* InGe₂S(0001) slab (No. 164): r2SCAN+rVV10 surface energy 0.1 J/m²
* cadmium gold aluminum sulfide Cd₂AuAlS₄ (No. 121), (101) surface: r2SCAN meta-GGA surface energy 0.3 J/m²
* Cs₂RbGaOS₂(010) slab (No. 14): r2SCAN meta-GGA surface energy 0.3 J/m²
* tin selenide SnSe (No. 58), (100) surface: r2SCAN meta-GGA surface energy 0.1 J/m²
* barium lanthanum gallium selenide Ba₂LaGaSe₅ (No. 46), (211) surface: r2SCAN meta-GGA surface energy 0.5 J/m²
* potassium lithium oxide KLiO₂ (No. 194), (112̄1) surface: r2SCAN meta-GGA surface energy 0.3 J/m²
* Al4Sb3As (P-43m), (310) surface: r2SCAN+rVV10 surface energy 0.9 J/m²
* bismuth gallium oxide Bi₂GaO₆ (No. 136), (110) surface: r2SCAN meta-GGA surface energy 0.5 J/m²
* intermetallic Pt₂Ga(210) slab (No. 225): r2SCAN meta-GGA surface energy 1.5 J/m²
* lanthanum gallium aluminum nitride La₂Ga₃AlN₆ (No. 1), (110) surface: r2SCAN meta-GGA surface energy 1.3 J/m²
* Ca₂LaGeN(001) slab (No. 127): r2SCAN meta-GGA surface energy 1.0 J/m²
* BeSiS₃(201) slab (No. 111): r2SCAN meta-GGA (remark: perhaps lowered by a distortion) surface energy 0.3 J/m²
* Zn₂GeSiAs₄(100) slab (No. 82): r2SCAN meta-GGA surface energy 0.8 J/m²
* calcium titanium nitride Ca₄Ti₅N₉ (No. 12), (310) surface: r2SCAN meta-GGA surface energy 1.0 J/m²
* titanium tungsten boride Ti₂WB₄ (No. 44), (110) surface: r2SCAN meta-GGA surface energy 3.3 J/m²
* gallium vanadium oxide Ga₃VO₇ (No. 160), (112̄3) surface: r2SCAN meta-GGA (remark: may be polar) surface energy 1.2 J/m²
* intermetallic CaPt₄Sn₁₂(301) slab (No. 204): r2SCAN meta-GGA surface energy 0.8 J/m²
* Co3Ni4CuSi16 (R-3m), (10-17) surface, no spin: r2SCAN meta-GGA surface energy 1.5 J/m²
* dysprosium nickel aluminum germanide Dy₃NiAl₃Ge₂ (No. 189), (213̄0) surface, spin-restricted: r2SCAN meta-GGA surface energy 1.3 J/m²
* tetragonal SiS2 (I-42d), (112) surface: r2SCAN meta-GGA surface energy 0.7 J/m²
* CsBa2Ir (Cmcm), (010) surface: r2SCAN+rVV10 surface energy 0.1 J/m²
* GaGeP(101̄1) slab (No. 156): r2SCAN meta-GGA surface energy 1.1 J/m²
* matlockite-type NdOCl(001) slab: r2SCAN+rVV10 surface energy 0.4 J/m²
* La3BiSe3 (Pm-3m), (310) surface: r2SCAN+rVV10 surface energy 0.6 J/m²